Computed values

Compound & Space group & Case & Functional & Result \\
\hline
VBO3 & R-3c & on the lattice of AlBO3 & LDA & D(E) averaged from about 0.2 eV below to about 0.2 eV above E_F 0.345 states/eV per atom; spin polarization P close to the Fermi level 100 %; largest atomic spin magnetic moment 1.847 μ_B \\
orthorhombic iron tetraboride & - & - & WC & D(E) averaged from about 0.2 eV below to about 0.2 eV above E_F 0.343 states/eV per atom \\
NiSbS2Te2 & P-6m2, No. 187 & - & PBE & D(E) averaged from about 0.2 eV below to about 0.2 eV above E_F 0.534 states/eV per atom \\
KRbCu2F6 & Fm-3m, No. 225 & - & PBE & D(E) averaged from about 0.2 eV below to about 0.2 eV above E_F 0.359 states/eV per atom; Hill shear modulus 31.79 GPa; polycrystalline Young's modulus (Hill) 82.98 GPa; stiffness matrix element C11 107.9 GPa; stiffness matrix element C12 52.50 GPa; stiffness matrix element C44 34.85 GPa \\
Fe2PtNi5 & Cmmm, No. 65 & - & PBEsol & D(E) averaged from about 0.2 eV below to about 0.2 eV above E_F 0.792 states/eV per atom; spin polarization P close to the Fermi level -59.25 %; largest atomic spin magnetic moment 2.898 μ_B \\
CoNiO2 & R-3m, No. 166 & -0.75% uniaxial strain along [0001] & PBEsol & D(E) averaged from about 0.2 eV below to about 0.2 eV above E_F 0.631 states/eV per atom; mean Fermi speed 1.379 10⁵ m/s; spin polarization P close to the Fermi level -99.33 %; largest atomic spin magnetic moment 2.306 μ_B; E_strain 0.325 meV atom⁻¹; stress along the uniaxial loading direction (positive for tension) -1.144 GPa \\
VTaCSi & R3m, No. 160 & - & vdW-DF & D(E) averaged from about 0.2 eV below to about 0.2 eV above E_F 0.917 states/eV per atom; mean Fermi speed 3.414 10⁵ m/s \\
MgNiH2 & P4/mmm, No. 123 & +3% biaxial strain in the (001) plane & r2SCAN+rVV10 & D(E) averaged from about 0.2 eV below to about 0.2 eV above E_F 0.174 states/eV per atom; mean Fermi speed 7.891 10⁵ m/s \\
MnSnNAs & P3m1, No. 156 & on the lattice of MnSnNSb & RPBE & D(E) averaged from about 0.2 eV below to about 0.2 eV above E_F 0.331 states/eV per atom; mean Fermi speed 3.184 10⁵ m/s; spin polarization P close to the Fermi level 13.70 %; largest atomic spin magnetic moment 3.126 μ_B \\
CoFe3B2 & Fmm2, No. 42 & - & PBE & D(E) averaged from about 0.2 eV below to about 0.2 eV above E_F 0.751 states/eV per atom; spin polarization P close to the Fermi level -23.83 %; largest atomic spin magnetic moment 2.007 μ_B \\
YIn3Si2 & P6/mmm, No. 191 & - & PBE & D(E) averaged from about 0.2 eV below to about 0.2 eV above E_F 0.588 states/eV per atom \\
RePd9 & P-6m2 & on the lattice of ReRu9 & LDA & D(E) averaged from about 0.2 eV below to about 0.2 eV above E_F 1.675 states/eV per atom \\